Simulation summary

- AlWB (space group Cmcm, no. 63): r2SCAN meta-GGA average volume of tungsten atoms by Bader partitioning 18.4 Å3, average volume of aluminum atoms by Bader partitioning 7.5 Å3, average volume of boron atoms by Bader partitioning 8.7 Å3
- RhNdGe2 (space group Cmcm, no. 63): r2SCAN meta-GGA average volume of neodymium atoms by Bader partitioning 20.3 Å3, average volume of rhodium atoms by Bader partitioning 20.0 Å3, average volume of germanium atoms by Bader partitioning 19.8 Å3
- PtNi4La2As3 (space group P-4m2, no. 115): r2SCAN meta-GGA average volume of lanthanum atoms by Bader partitioning 20.1 Å3, average volume of nickel atoms by Bader partitioning 13.1 Å3, average volume of platinum atoms by Bader partitioning 20.5 Å3, average volume of arsenic atoms by Bader partitioning 19.3 Å3
- CeHg2F8 (space group I-42m): r2SCAN meta-GGA average volume of cerium atoms by Bader partitioning 14.5 Å3, average volume of mercury atoms by Bader partitioning 18.3 Å3, average volume of fluorine atoms by Bader partitioning 14.7 Å3
- Zr3GeO8 (space group I-42m, no. 121): r2SCAN meta-GGA average volume of zirconium atoms by Bader partitioning 9.9 Å3, average volume of germanium atoms by Bader partitioning 6.9 Å3, average volume of oxygen atoms by Bader partitioning 11.9 Å3
- Ta4FeNi (space group I422): r2SCAN meta-GGA average volume of tantalum atoms by Bader partitioning 16.0 Å3, average volume of iron atoms by Bader partitioning 14.2 Å3, average volume of nickel atoms by Bader partitioning 14.2 Å3
- Nb2CuSr3O9 (space group C2/m, no. 12): r2SCAN+U average volume of strontium atoms by Bader partitioning 16.4 Å3, average volume of copper atoms by Bader partitioning 8.6 Å3, average volume of niobium atoms by Bader partitioning 8.7 Å3, average volume of oxygen atoms by Bader partitioning 13.2 Å3
- AuPd5Ca6 (space group Immm, no. 71): r2SCAN meta-GGA average volume of calcium atoms by Bader partitioning 13.5 Å3, average volume of palladium atoms by Bader partitioning 29.8 Å3, average volume of gold atoms by Bader partitioning 31.7 Å3
- Bi2Ba3S7 (space group C2/m, no. 12): r2SCAN+rVV10 average volume of barium atoms by Bader partitioning 26.2 Å3, average volume of bismuth atoms by Bader partitioning 27.7 Å3, average volume of sulfur atoms by Bader partitioning 30.3 Å3
- Sr2Rh3AgBi4 (space group P-4m2): r2SCAN+rVV10 average volume of strontium atoms by Bader partitioning 20.2 Å3, average volume of rhodium atoms by Bader partitioning 23.9 Å3, average volume of silver atoms by Bader partitioning 22.1 Å3, average volume of bismuth atoms by Bader partitioning 28.0 Å3
- FeTiSbO6 (space group P-31c): r2SCAN+U average volume of iron atoms by Bader partitioning 8.0 Å3, average volume of titanium atoms by Bader partitioning 6.7 Å3, average volume of antimony atoms by Bader partitioning 8.8 Å3, average volume of oxygen atoms by Bader partitioning 12.3 Å3
- CoZnBa2O2Te2 (space group P3m1, no. 156): r2SCAN+rVV10 average volume of barium atoms by Bader partitioning 26.8 Å3, average volume of zinc atoms by Bader partitioning 15.3 Å3, average volume of cobalt atoms by Bader partitioning 15.3 Å3, average volume of oxygen atoms by Bader partitioning 17.7 Å3, average volume of tellurium atoms by Bader partitioning 40.4 Å3
- Cs3(BH4)(B12H12) (space group P23): r2SCAN meta-GGA average volume of cesium atoms by Bader partitioning 41.0 Å3, average volume of boron atoms by Bader partitioning 6.7 Å3, average volume of hydrogen atoms by Bader partitioning 12.8 Å3
- Y6CO2N2 (space group C2/m, no. 12): r2SCAN meta-GGA average volume of yttrium atoms by Bader partitioning 15.3 Å3, average volume of carbon atoms by Bader partitioning 19.4 Å3, average volume of oxygen atoms by Bader partitioning 14.3 Å3, average volume of nitrogen atoms by Bader partitioning 16.5 Å3
- Tl3RbF6 (space group P21/c, no. 14): r2SCAN meta-GGA average volume of rubidium atoms by Bader partitioning 26.3 Å3, average volume of thallium atoms by Bader partitioning 25.9 Å3, average volume of fluorine atoms by Bader partitioning 16.7 Å3
- Ga2Zn9Ca3 (space group Immm, no. 71): r2SCAN meta-GGA average volume of calcium atoms by Bader partitioning 13.9 Å3, average volume of zinc atoms by Bader partitioning 19.3 Å3, average volume of gallium atoms by Bader partitioning 20.2 Å3
- Ga5Co10Mn4V (space group R-3m, no. 166): r2SCAN meta-GGA average volume of vanadium atoms by Bader partitioning 9.4 Å3, average volume of manganese atoms by Bader partitioning 10.5 Å3, average volume of cobalt atoms by Bader partitioning 12.2 Å3, average volume of gallium atoms by Bader partitioning 11.8 Å3
- PbSe3 (space group Pnma, no. 62): r2SCAN+rVV10 average volume of lead atoms by Bader partitioning 25.6 Å3, average volume of selenium atoms by Bader partitioning 29.4 Å3
- YHBr3 (space group P2/c, no. 13): r2SCAN+rVV10 average volume of yttrium atoms by Bader partitioning 15.4 Å3, average volume of hydrogen atoms by Bader partitioning 10.1 Å3, average volume of bromine atoms by Bader partitioning 40.0 Å3
- Zn5Er (space group P63/mmc, no. 194): r2SCAN meta-GGA average volume of erbium atoms by Bader partitioning 16.8 Å3, average volume of zinc atoms by Bader partitioning 16.3 Å3
- IrRaF6 (space group R-3, no. 148): r2SCAN meta-GGA average volume of radium atoms by Bader partitioning 26.5 Å3, average volume of iridium atoms by Bader partitioning 12.1 Å3, average volume of fluorine atoms by Bader partitioning 13.7 Å3
- OsPaFeO6 (space group C2/c, no. 15): r2SCAN+U average volume of iron atoms by Bader partitioning 10.3 Å3, average volume of protactinium atoms by Bader partitioning 15.8 Å3, average volume of osmium atoms by Bader partitioning 10.9 Å3, average volume of oxygen atoms by Bader partitioning 12.5 Å3
- CoRhGe (space group P4/nmm): r2SCAN meta-GGA average volume of cobalt atoms by Bader partitioning 10.8 Å3, average volume of rhodium atoms by Bader partitioning 16.2 Å3, average volume of germanium atoms by Bader partitioning 12.9 Å3
- TaZr3Y3N8 (space group R-3m, no. 166): r2SCAN meta-GGA average volume of yttrium atoms by Bader partitioning 13.0 Å3, average volume of zirconium atoms by Bader partitioning 11.4 Å3, average volume of tantalum atoms by Bader partitioning 9.8 Å3, average volume of nitrogen atoms by Bader partitioning 15.0 Å3
- C12H17NO4 (space group P-1, no. 2): r2SCAN+rVV10 average volume of carbon atoms by Bader partitioning 9.3 Å3, average volume of hydrogen atoms by Bader partitioning 5.6 Å3, average volume of oxygen atoms by Bader partitioning 15.6 Å3, average volume of nitrogen atoms by Bader partitioning 11.8 Å3
- SrAu10Ge2 (space group Fmmm): r2SCAN meta-GGA average volume of strontium atoms by Bader partitioning 17.9 Å3, average volume of gold atoms by Bader partitioning 20.5 Å3, average volume of germanium atoms by Bader partitioning 15.2 Å3
- Ga4Cr2Hf (space group I4/mmm, no. 139): r2SCAN meta-GGA average volume of hafnium atoms by Bader partitioning 15.7 Å3, average volume of chromium atoms by Bader partitioning 12.4 Å3, average volume of gallium atoms by Bader partitioning 17.1 Å3
- IrCo3 (space group Pmmm, no. 47): r2SCAN meta-GGA average volume of cobalt atoms by Bader partitioning 10.5 Å3, average volume of iridium atoms by Bader partitioning 16.5 Å3
- NpAgNaBr6 (space group P-31c, no. 163): r2SCAN+U average volume of sodium atoms by Bader partitioning 9.5 Å3, average volume of silver atoms by Bader partitioning 20.9 Å3, average volume of neptunium atoms by Bader partitioning 19.7 Å3, average volume of bromine atoms by Bader partitioning 38.4 Å3
- CuIr2Mg5 (space group Pbam, no. 55): r2SCAN meta-GGA average volume of magnesium atoms by Bader partitioning 5.8 Å3, average volume of iridium atoms by Bader partitioning 37.2 Å3, average volume of copper atoms by Bader partitioning 24.4 Å3
- AlGa2IrSc3Ge2 (space group Amm2, no. 38): r2SCAN meta-GGA average volume of scandium atoms by Bader partitioning 11.5 Å3, average volume of iridium atoms by Bader partitioning 28.5 Å3, average volume of gallium atoms by Bader partitioning 16.1 Å3, average volume of aluminum atoms by Bader partitioning 7.7 Å3, average volume of germanium atoms by Bader partitioning 26.6 Å3
- Zn2Pt3Ta (space group P4/mmm, no. 123): r2SCAN meta-GGA average volume of tantalum atoms by Bader partitioning 13.0 Å3, average volume of platinum atoms by Bader partitioning 18.4 Å3, average volume of zinc atoms by Bader partitioning 10.4 Å3